Simulation summary

am-InGaZnO₄, O atom (neighbours Ga at 1.91 Å (which has 4 O), Ga at 1.94 Å (4 O), In at 2.20 Å (5 O), Zn at 2.24 Å (4 O); 3.59 Å from the defect) at an O vacancy (charge 0; the missing O was bonded to 1 In, 1 Ga and 2 Zn; nearest metals Ga at 1.7 Å, Zn at 1.8 Å, Zn at 2.3 Å, In at 2.4 Å and Zn at 3.2 Å), convolved with a 1 eV broadening function, energies calibrated on the observed peak of ZnO by r2SCAN with half a core hole (remark: not checked against measurements; a learned potential made the glass) -> O K-edge XAS peak cross-section (1st of 3 peaks) 1.37 Mb, O K-edge absorption cross section at the 2nd of 3 peaks 1.18 Mb, σ_abs at the 3rd of 3 O K-edge peaks 0.48 Mb
amorphous In-Ga-O with In:Ga = 1:1, O atom (neighbours Ga at 1.86 Å (which has 4 O), Ga at 1.90 Å (4 O), Ga at 1.92 Å (4 O); 2.61 Å from the defect) at an O vacancy (charge 0; the missing O was bonded to 2 In and 1 Ga; nearest metals In at 1.6 Å, In at 1.8 Å, Ga at 2.2 Å, Ga at 3.6 Å and Ga at 3.7 Å), convolved with a 1 eV broadening function, energies calibrated on the observed peak of ZnO by r2SCAN with half a core hole (remark: not checked against measurements; a learned potential made the glass) -> O K-edge XAS peak cross-section (1st of 2 peaks) 1.44 Mb, O K-edge absorption cross section at the 2nd of 2 peaks 0.52 Mb
amorphous multicomponent oxide with In, Ga and Zn cations in a mole ratio of 1:1:4, O atom (neighbours Zn at 1.99 Å (which has 4 O), Zn at 2.01 Å (4 O), Zn at 2.11 Å (4 O), In at 2.18 Å (6 O)), quenched structure 4, no defects, broadening of 1 eV, energy axis shifted so the ZnO peak matches experiment by r2SCAN with half a core hole (remark: not checked against measurements; a learned potential made the glass) -> O K-edge XAS peak cross-section (1st of 2 peaks) 1.09 Mb, O K-edge absorption cross section at the 2nd of 2 peaks 0.48 Mb
amorphous multicomponent oxide with In, Ga and Zn cations in a mole ratio of 3:1:1, O atom (neighbours Ga at 1.91 Å (which has 5 O), Ga at 2.08 Å (5 O), In at 2.18 Å (6 O), In at 2.19 Å (6 O)), quenched structure 1, no defects, broadening of 1 eV, energy axis shifted so the ZnO peak matches experiment by r2SCAN with half a core hole (remark: not checked against measurements; a learned potential made the glass) -> O K-edge XAS peak cross-section (1st of 2 peaks) 1.15 Mb, O K-edge absorption cross section at the 2nd of 2 peaks 1.26 Mb
amorphous In-Ga-Zn oxide (In:Ga:Zn = 4:2:3), mean spectrum of 8 random O atoms, defect-free, quenched sample 4, 1 eV broadening, energy scale calibrated to ZnO's measured peak by LAK with a full core hole on r2SCAN geometries (remark: not checked against measurements; a learned potential made the glass) -> σ_abs at the only O K-edge peak 0.82 Mb
amorphous multicomponent oxide with In, Ga and Zn cations in a mole ratio of 5:1:3, O atom (neighbours In at 2.03 Å (which has 6 O), In at 2.08 Å (6 O), Zn at 2.11 Å (5 O), In at 2.27 Å (6 O)), quenched structure 2, no defects, broadening of 1 eV, energy axis shifted so the ZnO peak matches experiment by r2SCAN with half a core hole (remark: not checked against measurements; a learned potential made the glass) -> O K-edge XAS peak cross-section (1st of 3 peaks) 1.13 Mb, O K-edge absorption cross section at the 2nd of 3 peaks 0.80 Mb, σ_abs at the 3rd of 3 O K-edge peaks 0.81 Mb
amorphous multicomponent oxide with In, Ga and Zn cations in a mole ratio of 2:1:2, O atom (neighbours Ga at 1.82 Å (which has 5 O), Zn at 1.87 Å (4 O), Zn at 1.95 Å (5 O)), quenched structure 2, no defects, broadening of 1 eV, energy axis shifted so the ZnO peak matches experiment by LAK with a full core hole on r2SCAN geometries (remark: not checked against measurements; a learned potential made the glass) -> O K-edge XAS peak cross-section (1st of 4 peaks) 1.02 Mb, O K-edge absorption cross section at the 2nd of 4 peaks 1.03 Mb, σ_abs at the 3rd of 4 O K-edge peaks 0.49 Mb, peak absorption cross section σ_peak at the oxygen K edge (4th peak out of 4) 0.44 Mb
amorphous multicomponent oxide with In, Ga and Zn cations in a mole ratio of 1:3:6, O atom (of a hydroxyl; neighbours Zn at 2.04 Å (which has 5 O), Zn at 2.09 Å (4 O), In at 2.15 Å (6 O); H at 1.028 Å; 1.03 Å from the defect) at interstitial H (charge +1; as a hydroxyl; nearest metals Zn at 2.5 Å, Zn at 2.7 Å, In at 2.7 Å, Zn at 2.7 Å and Ga at 2.8 Å), convolved with a 1 eV broadening function, energies calibrated on the observed peak of ZnO by r2SCAN with a full core hole (remark: not checked against measurements; a learned potential made the glass; includes a lasting rearrangement of the glass) -> σ_abs at the only O K-edge peak 1.69 Mb
amorphous In-Zn-O with In:Zn = 1:1, O atom (neighbours Zn at 2.16 Å (which has 4 O), Zn at 2.27 Å (4 O), In at 2.30 Å (5 O), In at 2.35 Å (6 O), In at 2.40 Å (6 O)), quenched structure 4, no defects, broadening of 1 eV, energy axis shifted so the ZnO peak matches experiment by r2SCAN with half a core hole (remark: not checked against measurements; a learned potential made the glass) -> O K-edge XAS peak cross-section (1st of 2 peaks) 0.86 Mb, O K-edge absorption cross section at the 2nd of 2 peaks 1.53 Mb